NiAl [C2/m]
functional: r2SCAN
wavelength (dip in reflectance): 570 nm
reflectance (dip in reflectance): 39 %

YPdPtAl [P-3m1]
functional: r2SCAN
wavelength (dip in reflectance): 490 nm
reflectance (dip in reflectance): 37 %

Hf2TiIn [P4/mmm]
functional: r2SCAN
wavelength (dip in reflectance): 510 nm
reflectance (dip in reflectance): 45 %

NiAl5 [P4/mmm]
functional: r2SCAN
wavelength (dip in reflectance): 700 nm
reflectance (dip in reflectance): 78 %

ThCu2In [P6_3/mmc]
functional: r2SCAN
wavelength (dip in reflectance): 520 nm
reflectance (dip in reflectance): 50 %

Sc2IrGa2 [P4/mbm]
functional: r2SCAN
wavelength (dip in reflectance): 600 nm
reflectance (dip in reflectance): 45 %

Ru2TiGa [P4/mmm]
functional: r2SCAN
wavelength (dip in reflectance): 410 nm
reflectance (dip in reflectance): 55 %

ScRhPtSn [F-43m]
functional: r2SCAN
wavelength (dip in reflectance): 570 nm
reflectance (dip in reflectance): 37 %

TaNb5Pt2 [P-4m2]
functional: r2SCAN
wavelength (dip in reflectance): 600 nm
reflectance (dip in reflectance): 63 %

La2PtAu [Amm2]
functional: r2SCAN
wavelength (dip in reflectance): 500 nm
reflectance (dip in reflectance): 34 %

BaSrAgZn [Amm2]
functional: r2SCAN
wavelength (dip in reflectance): 480 nm
reflectance (dip in reflectance): 50 %

Sc4MgRhIr2 [R-3m]
functional: r2SCAN
wavelength (dip in reflectance): 440 nm
reflectance (dip in reflectance): 33 %

SrLaY2Se4 [P2/m]
functional: r2SCAN+rVV10
wavelength (dip in reflectance): 450 nm
reflectance (dip in reflectance): 5 %

SrNi2In3 [Cmcm]
functional: r2SCAN
wavelength (dip in reflectance): 520 nm
reflectance (dip in reflectance): 47 %

Y2MgPt4Al3 [P-4m2]
functional: r2SCAN
wavelength (dip in reflectance): 440 nm
reflectance (dip in reflectance): 34 %

Y3Hf3CoTe2 [P-62m]
functional: r2SCAN
wavelength (dip in reflectance): 470 nm
reflectance (dip in reflectance): 39 %